Simulation summary

rMS-RPBEl run on ZnAl₃ (P4/mmm, No. 123) finished: electronic density of states near the Fermi level (within about 0.2 eV) = 0.386 states/eV per atom
r²SCAN run on NbMoN (11-20) (P3m1, No. 156), thickness t = 4.6 Å finished: electronic density of states near the Fermi level (within about 0.2 eV) = 1.016 states/eV per atom
BEEF-vdW run on CaY₈ (I4/mmm, No. 139) finished: electronic density of states near the Fermi level (within about 0.2 eV) = 1.792 states/eV per atom
r2SCAN+SOC run on Sr₃InAlSi₂ (010) (Imm2, No. 44), thickness t = 4.8 Å finished: electronic density of states near the Fermi level (within about 0.2 eV) = 0.892 states/eV per atom
HISS run on TiTa₅ (010) (P2₁/m, No. 11), thickness t = 9.2 Å finished: electronic density of states near the Fermi level (within about 0.2 eV) = 1.011 states/eV per atom
MGGAC run on SrRh2As2 (I4/mmm) finished: electronic density of states near the Fermi level (within about 0.2 eV) = 0.707 states/eV per atom
GGA-PBEsol run on Ca2Pd2Ga (C2/c), (100) surface, 14.3 Å film finished: electronic density of states near the Fermi level (within about 0.2 eV) = 0.486 states/eV per atom
r2SCAN+rVV10 run on NbNi (P4/mmm, No. 123) finished: electronic density of states near the Fermi level (within about 0.2 eV) = 0.884 states/eV per atom, average Fermi velocity = 4.561 10⁵ m/s
TASK run on Hf6GaBi2 (P-62m), (10-10) surface, 6.6 Å film finished: electronic density of states near the Fermi level (within about 0.2 eV) = 0.666 states/eV per atom
r2SCAN+rVV10 run on VPd₅ (010) (Cmmm, No. 65), thickness t = 11.4 Å finished: electronic density of states near the Fermi level (within about 0.2 eV) = 0.958 states/eV per atom, spin polarisation in the vicinity of the Fermi level = 37.61 %, maximum spin magnetic moment on a single atom = 1.508 μB
r²SCAN run on CoCu₂Al₃ (11-20) (P3m1, No. 156), thickness t = 5.4 Å finished: electronic density of states near the Fermi level (within about 0.2 eV) = 0.384 states/eV per atom, spin polarisation in the vicinity of the Fermi level = -9.75 %, maximum spin magnetic moment on a single atom = 1.740 μB
optPBE-vdW run on TiRuRhZn, (110) film, about 9 Å thick, with Ir for the outermost Rh finished: electronic density of states near the Fermi level (within about 0.2 eV) = 0.724 states/eV per atom